Simulation summary

Within LDA, mercury substituting for indium (Hg_In) in Sc2InN3 [P-3m1, No. 164] (+3% biaxial strain in the (0001) plane (cubic {111}), 1 in 4 substituted) is found to have a lattice constant a of 3.287 Å, a lattice constant c of 7.576 Å, a mean distance from the doped site to its 6 nearest neighbours of 2.398 Å and a change in volume per atom of 0.114 %.
A neutral selenium vacancy defect (Vac_Se) (next to 2 Bi and 4 Sb) in a sheet of BiSb3Se2Te4 (20-site supercell) was studied in PBE+D3, where its electron affinity equals 4.1 eV.
ordered In0.8Ga0.2P(11-20) [R3m, No. 160] (thickness t = 8.2 Å) was studied in PBE, where its electron affinity equals 3.9 eV.
Within PBEsol, niobium substituting for hafnium (Nb_Hf) in FeB-type hafnium monosilicide (6.25% Nb doping) is found to have a density of states within about 0.4 eV of the Fermi level of 0.294 states/eV per atom.
Within PET-MAD-S 1.6 (machine-learned potential), Si2CGe(11-20) [R3m, No. 160] (thickness t = 3.5 Å) is found to have a surface energy of 0.9 J/m².
Ga8P3As3Sb2 [Pm, No. 6] was studied in r2SCAN, where its lattice constant a equals 6.983 Å, its lattice constant b equals 4.035 Å and its lattice constant c equals 13.38 Å.
Ni3Fe(1 0 0) [I4/mmm, No. 139] (thickness t = 7.1 Å) was studied in PBEsol (remark: doubtful: it includes the strain energy of another functional's geometry), where its surface energy equals 3.0 J/m².
A two-dimensional structure of Zn2PI [R3m, No. 160] (number of layers: 1) was studied in HSE06+D3(BJ), where its calculated band gap equals 2.1 eV.
Within HSE06, a two-dimensional structure of In4Te2SeS [Cm, No. 8] (number of layers: 1) (remark: doubtful) is found to have an electron affinity of 3.9 eV.
Within SevenNet-0 (machine-learned potential), Au3CuIn2 [P4mm] is found to have a shear modulus (Hill average) of 8.37 GPa, a Young's modulus (Hill average) of 24.39 GPa, an elastic constant C11 of 93.03 GPa, an elastic constant C12 of 89.75 GPa, an elastic constant C13 of 95.20 GPa and an elastic constant C33 of 165.1 GPa.
TaWMoP3 [Amm2, No. 38] was studied in r2SCAN, where its density of states within about 0.2 eV of the Fermi level equals 0.402 states/eV per atom.
A neutral titanium vacancy defect (Vac_Ti) (next to 4 C and 2 N) in Ti4C3N [Pm-3m, No. 221] (32-atom supercell, elemental reference states) was studied in PBEsol, where its formation energy equals 7.3 eV.
Neutral interstitial oxygen (O_i) in Nb3W2C2N3 [P3m1, No. 156] (40-atom supercell, elemental reference states) was studied in r2SCAN+rVV10 (remark: doubtful: it includes the strain energy of another functional's geometry), where its formation energy equals 3.8 eV.
Within mBJ, Cs2GaBSe6 [P2_1, No. 4] is found to have a hole mass (harmonic mean over directions) of 2.212 m_e.
Within PBEsol, SnSi5(0 1 0) [Imm2, No. 44] (H-capped slab of thickness 5.9 Å) is found to have a distance between the film's outermost nuclei other than H of 4.168 Å and a shortest distance between two atoms other than H of 2.339 Å.
Within PBEsol+D3(BJ)-ATM, InGa3SbP3 [R3m, No. 160] is found to have a formation energy of -0.2 eV per atom.
Co2NiPt2CuAl6 [Pmm2, No. 25] was studied in r2SCAN, where its net magnetic moment equals 0.1 μB per atom.
Aluminum substituting for silicon (Al_Si) (site 2 of 2) in YSi2NbO8 [I-4, No. 82] (1-in-4 replacement) was studied in PBE, where its lattice constant a equals 4.826 Å, its lattice constant c equals 10.64 Å, its mean distance from the doped site to its 4 nearest neighbours equals 1.808 Å and its change in volume per atom equals 1.094 %.
ordered Na0.75Li0.25C [Pmm2, No. 25] was studied in MACE-MPA-0+D3(BJ) (machine-learned potential), where its volume equals 16 Å³ per atom.
Within PBEsol, the (1 0 0) surface of löllingite (iron diarsenide) (thickness t = 10.5 Å) (remark: doubtful) is found to have a surface energy of 2.4 J/m².
cesium graphite(10-10) [P6/mmm, No. 191] (thickness t = 17.2 Å) was studied in PBEsol, where its surface energy equals 2.6 J/m².
Within vdW-DF-cx, a two-dimensional structure of hexagonal molybdenum ditelluride (number of layers: 1) (remark: doubtful: it includes the strain energy of another functional's geometry) is found to have a formation energy of -0.1 eV per atom.
Within r2SCAN+rVV10, Tl12SeI11 [Imm2, No. 44] is found to have a lattice constant a of 10.38 Å, a lattice constant b of 13.34 Å and a lattice constant c of 12.89 Å.
Neutral indium on the arsenic site (In_As) (site 3 of 3) in ordered InP0.5As0.5 [P1, No. 1] (24-atom supercell, elemental reference states) was studied in PET-MAD-S 1.6 (machine-learned potential), where its formation energy equals 2.4 eV.
L12-ordered CuAu3(1 1 1) (thickness t = 4.6 Å) was studied in r2SCAN, where its work function equals 5.3 eV.
ordered Ga0.5Al0.5N [P3m1, No. 156] was studied in r2SCAN, where its volume equals 11 Å³ per atom.
The (001) surface of MnP-type NiSi [Pnma] (11.1 Å film) was studied in LDA, where its density of states within about 0.2 eV of the Fermi level equals 0.379 states/eV per atom.
Ga2AlAsSb2 [I-4m2, No. 119] was studied in PBEsol, where its density of states within about 0.2 eV of the Fermi level equals 0.370 states/eV per atom.
A sheet of W2S3Se [Cm] (3 layers) was studied in rev-vdW-DF2, where its cleavage energy equals 0.4 J/m².
In2Al2Ga4As5N3 [Pm, No. 6] was studied in PET-MAD-S 1.6 (machine-learned potential), where its shear modulus (Hill average) equals 46.04 GPa, its Young's modulus (Hill average) equals 117.4 GPa, its highest zone-centre vibration of the computed cell equals 688.6 cm⁻¹, its energy of mixing from In2Ga6As5N3 and In2Al6As5N3 in the Pm structure equals 19.78 meV/atom, its Poisson's ratio (Hill average) equals 0.275 and its Vickers hardness (empirical estimate) equals 6.952 GPa.
When MoC (P-6m2) is measured, the formation enthalpy is -8.4 kJ/mol (simple hexagonal, 298 K). Within PET-OMat-S (machine-learned potential), γ-MoC [P-6m2] is found to have a formation energy of -0.2 eV per atom.
hcp iron(10-10) (thickness t = 17.0 Å) was studied in PBE (remark: doubtful), where its density of states within about 0.2 eV of the Fermi level equals 1.619 states/eV per atom.